Calculated properties

1. Al3Se2S (space group Cm): PET-OMat-S+D3(BJ) (machine-learned potential) cell volume per atom 23.6 Å3/atom
2. body-centered cubic Nb: GFN1-xTB (tight binding) compression modulus 101 GPa [experiment: bulk modulus 173.03 GPa (low-temperature limit)]
3. beta1-NiZn (space group P4/mmm): DFT-PBE mean density of states in a window of roughly ±0.2 eV centred on E_F 0.311 states/eV per atom, avg. Fermi velocity v_F 7.260 10⁵ m/s
4. Ca2RuSnO6 (space group P4/mmm): DFT-PBE volumetric mass density 5.165 g/cm³, mean nearest-neighbour (NN) spacing 2.141 Å, a 3.966 Å, length of lattice vector c 8.091 Å, avg. NN distance at the Ca site (12 neighbors) 2.824 Å
5. ordered Hf0.8Zr0.2N (space group I4/mmm): DFT-r2SCAN a 3.198 Å, length of lattice vector c 22.68 Å, volumetric mass density 12.53 g/cm³, mean nearest-neighbour (NN) spacing 2.251 Å
6. TaPtAs2Br2 (space group Pm): MS2 (remark: doubtful: it includes the strain energy of another functional's geometry) formation enthalpy -0.29 eV atom⁻¹
7. Bi2AlFeO6 (space group R3), +3% uniaxial strain along [0001]: DFT-PBEsol (remark: not the ground state) maximum spin magnetic moment on a single atom 3.948 Bohr magnetons, energy difference ΔE with respect to the unstrained lattice 4.555 meV atom⁻¹, uniaxial stress σ (positive in tension) 4.447 GPa
8. NiPt2 (space group Fm-3m): DFT-PBE mean density of states in a window of roughly ±0.2 eV centred on E_F 1.250 states/eV per atom, spin polarization around the Fermi energy -41.53 %, G_VRH 16.07 GPa, E_VRH 46.83 GPa, stiffness matrix element C11 185.6 GPa, stiffness matrix element C12 179.0 GPa
9. rhombohedral perovskite LaGaO3, (0001)-plane biaxial strain: +2.4%: DFT-PBE a 5.735 Å, length of lattice vector c 13.27 Å, volumetric mass density 6.766 g/cm³, mean nearest-neighbour (NN) spacing 2.117 Å, smallest first-neighbour distance of oxygen 2.037 Å, d_max from O to its first coordination shell 2.037 Å [experiment: unstrained LaGaO3 (high-temperature, LaAlO3 type, R-3c): a = 5.579, c = 13.54 Å (high-temperature phase, hexagonal axes); unstrained LaGaO3 (perovskite, Pnma): density 7.208 g/cm³ (from unit-cell volume)]
10. Nb3AsP2 (space group Cm): PET-MAD-S 1.6 (machine-learned potential) G_VRH 95.84 GPa, E_VRH 241.1 GPa, Voigt-Reuss-Hill Poisson ratio ν_VRH 0.258, polycrystalline P-wave velocity 6.491 km s⁻¹, transverse wave speed c_T in a polycrystalline solid 3.708 km s⁻¹, Θ_D (elastic) 481.9 K
11. Y3Hf3CoHg2 (space group Amm2): DFT-PBE computed energy gap 0.00 eV
12. CoNi2Si6 (space group Immm), P = 10 GPa: DFT-r2SCAN d_max from Ni to its first coordination shell 2.289 Å, volume change -4.715 %
13. PbSe (space group Cmcm), at 2 GPa: rev-vdW-DF2 a 4.216 Å, b 11.69 Å, length of lattice vector c 4.437 Å, volumetric mass density 8.694 g/cm³, mean nearest-neighbour (NN) spacing 2.834 Å, smallest first-neighbour distance of selenium 2.834 Å [experiment: PbSe (clausthalite, Fm-3m) at ambient pressure: density 8.1 g/cm³ (288 K)]
14. TiO2(B) (space group C2/m), -1.5% biaxial strain in the (001) plane: rigid-ion Morse (force field) (remark: doubtful: it relaxed to a cell whose proportions differ from the given one's by over 8%) energy difference ΔE with respect to the unstrained lattice 6.243 meV atom⁻¹, mean in-plane stress (negative in compression) -5.630 GPa
15. ordered In0.5Al0.5GaO3 (space group Cm), +1.2% [100] uniaxial strain: DFT-PBEsol cell volume per atom 10.8 Å3/atom
16. D023 HfAl3 (space group I4/mmm): DFT-r2SCAN cell volume per atom 16.8 Å3/atom